Calculated properties

Compound, Theory, Remark, Result
amorphous silicon calcium boron oxynitride (Si₀.₇₁Ca₀.₁₉B₀.₁O₀.₃₇₇N₀.₉₂₂), r2SCAN+rVV10, a learned potential made the glass, mean nearest-neighbour bond distance 1.901 Å; formation energy per atom (E_form) -1.650 eV per atom
a-Sb₀.₄₆Se₀.₃₄Ge₀.₂, r2SCAN+rVV10, a learned potential made the glass, density 5.473 g/cm3; Young's modulus 30.185 GPa; mean coordination number 2.943; mean nearest-neighbour bond distance 2.671 Å; formation energy per atom (E_form) -0.031 eV per atom